Computed values

Cs3AlGe2O7 (space group C2/c), (110) surface, ending in half a plane of Cs4O2 over Ge, from the bulk band edges by HSE06 hybrid DFT => CBM depth below vacuum -0.02 eV
Bi4Se3S3 (space group Pmc21) by r2SCAN+rVV10 with HSE06 band edges => p-type limit of EF − EV 0.41 eV, n-type doping limit (E_CBM − EF) 0.11 eV